First-principles data

[HSE06] ZrRhZnIn (space group F-43m), (110) surface, 9.1 Å film: calculated bandgap = 0.0 eV
[HSE06] perovskite IrSrO₃, (001)-oriented surface, 11.0 Å thick layer (remark: doubtful: it includes the strain energy of another functional's geometry): γ_surf = 1.1 J/m^2
[SevenNet-0 (machine-learned potential)] orthorhombic Mn₅FeGeGa (space group Amm2): polycrystalline shear modulus in the Voigt-Reuss-Hill approximation = 31.89 GPa, aggregate Young's modulus Y (VRH) = 87.43 GPa, highest zone-center phonon frequency of the computed cell = 250.4 cm⁻¹, Poisson's ratio (Voigt–Reuss–Hill average) = 0.371, isotropic aggregate VP = 4.343 km/s, polycrystalline transverse sound velocity = 1.970 km/s
[HSE06] orthorhombic Al₆Co₅Ir (space group Cmmm) (remark: doubtful: it includes the strain energy of another functional's geometry): formation energy from the elements = -0.6 eV/atom
[r²SCAN+D3(BJ)] trigonal Ti₂Hf₂SSe₇ (space group P3m1), Sc_{Ti} center (site 2 of 2), 12.5% Sc doping (remark: doubtful: the average over energy may be far from the value at the Fermi level itself, and can even change the other way): density of states N(E) averaged over approximately EF ± 0.4 eV = 0.150 states/eV per atom
[HSE06] GaAl5As4Sb2 (space group P3m1): calculated maximum bandgap in the neighbourhood of the Fermi energy = 0.607 eV, calculated highest occupied to lowest unoccupied eigenvalue gap = 0.607 eV
[r²SCAN] tetragonal CuAu₂Sc₃ (space group P4/mmm), (101)-oriented surface, 6.3 Å thick layer: average nearest-neighbour interatomic distance = 2.680 angstrom, distance between the top and bottom atomic planes of the slab = 5.504 angstrom, shortest nearest-neighbor distance = 2.447 angstrom
[GGA-PBEsol] tetragonal SnCdNaKS₄ (space group I4̄) (remark: without LO-TO splitting): maximum zone-center phonon frequency (no LO-TO splitting) = 349 cm⁻¹
[r²SCAN+rVV10] orthorhombic tin monotelluride (SnTe) (space group Pnma), 2D sheet, 1 monolayer: average nearest-neighbour interatomic distance = 2.895 angstrom, separation of the outermost nuclei along the surface normal = 3.026 angstrom, lattice parameter along the a axis = 4.493 angstrom, lattice parameter b = 4.618 angstrom
[LDA] ScIr2Ga4 (space group R-3m), neutral Ir-on-Ga antisite (10-fold site), 49-atom cell: density of states N(E) averaged over approximately EF ± 0.4 eV = 0.447 states/eV per atom
[rev-vdW-DF2] Hf2Pt4Se8TeS3 (space group P1): mean atomic volume = 23 Å^3/atom
[LDA] tetragonal PtRu₂Ti₃ (space group P4/mmm), (101)-oriented surface, 11.7 Å thick layer: density of states N(E) averaged over approximately EF ± 0.2 eV = 0.841 states/eV per atom
[HSE06] Ti2Ru3IrAl2 (space group P4/mmm), Mo substituting for Ru (next to 4 Al and 4 Ti), 1 in 12: density of states N(E) averaged over approximately EF ± 0.4 eV = 0.349 states/eV per atom
[LDA] tetragonal ReK₂RbO₄ (space group I4̄): hole effective mass (harmonic mean over directions) = 3.587 m₀
[r²SCAN] tetragonal InPd₃Mg₄ (space group P4/mmm): density of states N(E) averaged over approximately EF ± 0.4 eV = 0.328 states/eV per atom
[r²SCAN+rVV10] tetragonal Al₃InP₂As₂ (space group P4̄m2), Be_{Al} center (next to 2 As and 2 P), site fraction 1/12 (remark: doubtful): net μ_spin per cell = 0.398 μ_B, largest single-site spin moment (m_max) = 0.053 μ_B
[r²SCAN+rVV10] tetragonal Ag₂BaBSe₄ (space group I4̄2m), Vac_{B}⁰ center, 32-atom supercell, referenced to the pure elements: energy of formation = 2.5 eV
[HSE06] orthorhombic PtVB (space group Cmcm), (001)-oriented surface, 10.2 Å thick layer: calculated bandgap = 0.0 eV
[HSE06] tetragonal palladium(II) oxychloride (Pd₂OCl₂) (space group I4₁/amd), N_{O} center, 25% N doping: calculated maximum bandgap in the neighbourhood of the Fermi energy = 1.428 eV, calculated highest occupied to lowest unoccupied eigenvalue gap = 0.649 eV, net μ_spin per cell = 1 μ_B, largest single-site spin moment (m_max) = 0.189 μ_B
[r²SCAN+SOC] tetragonal PtRh₂ (space group I4/mmm), (101)-oriented surface, 10.5 Å thick layer: density of states N(E) averaged over approximately EF ± 0.2 eV = 1.493 states/eV per atom
[HSE06] tetragonal InRh₃Mg₂ (space group P4/mmm): density of states N(E) averaged over approximately EF ± 0.2 eV = 0.317 states/eV per atom
[WC] RuAl2 (space group Fddd), Na substituting for Al, 25% Na: calculated highest occupied to lowest unoccupied eigenvalue gap = 0.000 eV
[LDA] tetragonal ZrLaGe (space group I4/mmm), Ga_{Ge} center, site fraction 1/10 (remark: doubtful: it includes the strain energy of another functional's geometry): energy of substitution = 0.8 eV
[GGA-PBEsol] Ti4CoAg (space group P4/mmm): polycrystalline transverse sound velocity = 3.084 km/s, elastic-constant Debye temperature TD = 414.2 K
[GGA-PBEsol] ThCr2Si2-type Ru₂BaAs₂ (space group I4/mmm), Cr_{Ru} center, 10% Cr doping: density of states N(E) averaged over approximately EF ± 0.4 eV = 0.486 states/eV per atom, spin polarization around the Fermi energy = -11.73 %, net μ_spin per cell = 2.564 μ_B, largest single-site spin moment (m_max) = 2.328 μ_B
[HSE06] rhombohedral ruthenium metal (Ru) (space group R3̄m), Vac_{Ru}⁰ center (site 1 of 2), 36 atoms/cell: density of states N(E) averaged over approximately EF ± 0.4 eV = 0.672 states/eV per atom
[WC] rock-salt thulium antimonide, (001)-oriented surface, 12.2 Å thick layer (remark: doubtful): work function φ = 4.5 eV
[HSE06] tetragonal ZnPt₆W (space group P4/mmm), Pt_{Zn}⁰ center, 32 atoms/cell: density of states N(E) averaged over approximately EF ± 0.4 eV = 0.447 states/eV per atom
[HSE06] orthorhombic CaSrCl₄ (space group Cmmm): mean atomic volume = 31 Å^3/atom
[GGA-PBEsol] YNiZn3 (space group P21/m): minimum optical phonon frequency ω_min at the Γ point (imaginary modes negative) = 58.06 cm⁻¹
[LDA] hexagonal CuUGe (space group P6̄m2): density of states N(E) averaged over approximately EF ± 0.2 eV = 2.864 states/eV per atom, mean Fermi velocity ⟨vF⟩ = 0.822 10⁵ m/s, spin polarization around the Fermi energy = 66.71 %, largest single-site spin moment (m_max) = 1.807 μ_B
[GGA-PBEsol] RbCuO2 (space group C2/c): formation energy from the elements = -1.0 eV/atom